DFT results

MgZnSnO4 [Cm], S substituting for O (site 5 of 6), 1 in 16; DFT (LDA) (remark: doubtful: it includes the strain energy of another functional's geometry); substitution energy E_sub: 3.4 eV
(10-10) Sn4CuAuNi2 surface [P-3m1, No. 164], 7.0 Å thick; hybrid DFT (HSE06); calculated band-gap energy: 0.0 eV
(010) ordered NiGe0.5Si0.5 surface [Pmc21, No. 26], 11.3 Å thick; DFT (r2SCAN); mean distance to the closest neighbouring atom: 2.280 Å; film thickness t from the outermost nuclear positions: 10.01 Å; smallest interatomic separation: 2.204 Å
Al2Fe7 [P-3m1, No. 164], neutral Fe monovacancy (next to 4 Al and 10 Fe), supercell size: 36 atoms; HISS; DOS within ~0.4 eV of E_F: 0.274 states/eV per atom; DOS spin polarization near E_F: -12.61 %; net magnetic moment of the simulation cell (spin only): 72.77 Bohr magnetons; largest local spin magnetic moment μ_spin: 3.053 Bohr magnetons
InCu2 [Fd-3m, No. 227], Ga at the In position, 1-in-8 replacement; hybrid DFT (HSE06); substitution energy E_sub: 0.2 eV
Zn2Ag3La [P63/mmc, No. 194]; r2SCAN-L (remark: doubtful: it includes the strain energy of another functional's geometry); ΔH_f: -0.2 eV atom⁻¹
Cu2NiSr [R-3m, No. 166]; r2SCAN+rVV10; mean atomic volume: 19 Å3/atom
InNi2La [P63/mmc, No. 194], Sr at the La position, 1-in-8 replacement; BEEF-vdW; DOS within ~0.4 eV of E_F: 0.733 states/eV per atom
Pb2Cd6Se5Te3 [P1], neutral Cd-on-Te antisite (site 3 of 3), 32-atom cell; hybrid DFT (HSE06); calculated widest band gap in the vicinity of the Fermi level: 0.527 eV; calculated gap between the highest occupied and lowest unoccupied levels: 0.527 eV
(100) NbTi2Ge2 surface [P4/mbm, No. 127], 13.6 Å thick; hybrid DFT (HSE06) (remark: doubtful: it includes the strain energy of another functional's geometry); specific surface energy: 2.6 J m⁻²
Al2Th2C3 [Pnnm, No. 58]; r2SCAN+SOC; ΔH_f: -0.5 eV atom⁻¹
Zr4PtCu [I422], (100) surface, 6.6 Å film; DFT (PBEsol); DOS within ~0.2 eV of E_F: 1.094 states/eV per atom
Heusler AlCo2Nb [Fm-3m, No. 225], neutral Co-on-Nb antisite, pure-element reservoirs, 32-atom supercell; hybrid DFT (HSE06) (remark: doubtful: it includes the strain energy of another functional's geometry); defect formation energy: 1.3 eV
Mg4Ca8Sr [C2/m, No. 12], Hf at the Ca position (14-fold site), 1-in-16 replacement; hybrid DFT (HSE06) (remark: doubtful: it includes the strain energy of another functional's geometry); substitution energy E_sub: 2.3 eV
La2NiS [Cmcm]; DFT (PBEsol); elastic Debye temperature θ_D: 233.6 K
MnB2 [P6/mmm, No. 191], Ga at the B position, 1-in-16 replacement; MS1; DOS within ~0.4 eV of E_F: 0.167 states/eV per atom; net magnetic moment of the simulation cell (spin only): 0.000 Bohr magnetons; largest local spin magnetic moment μ_spin: 2.752 Bohr magnetons
fluorite-type Sn2Pt, Pd at the Sn position, 1-in-16 replacement; DFT (r2SCAN); length of lattice vector a: 6.441 Å; ⟨d_NN⟩ (dopant site, 4-fold coordination): 2.893 Å; per-atom volume change ΔV/V_0: -2.039 %
(010) HgCdMg2Se4 surface [Cm, No. 8], 6.4 Å thick; DFT (r2SCAN); ionisation energy: 6.0 eV
Al5Si [P31m, No. 157], Ge at the Si position, 1-in-12 replacement; DFT (r2SCAN); ⟨d_NN⟩ (dopant site, 12-fold coordination): 2.839 Å; per-atom volume change ΔV/V_0: 0.426 %
Ca2MoO5 [I4mm]; HSE06+BSE; E_b (lowest direct exciton): 2.075 eV; energy of the lowest optically active exciton: 2.611 eV; optical reflectance for 589 nm light: 10.95 %; 589 nm refractive index: 1.989
YIrBi [P31m], neutral Ir vacancy (next to 3 Bi and 6 Y), 27-atom cell; hybrid DFT (HSE06); DOS within ~0.4 eV of E_F: 0.333 states/eV per atom
(100) RhCs4O4 surface [I4/m, No. 87], 4.3 Å thick; hybrid DFT (HSE06) (remark: not the ground state); calculated band-gap energy: 1.7 eV
AuSb [P21/m, No. 11]; PET-OMat-S (machine-learned potential); mean atomic volume: 23 Å3/atom
AlCuPt2 [P4/mmm, No. 123], Ni at the Al position, 1-in-8 replacement; DFT (PBEsol); substitution energy E_sub: 2.5 eV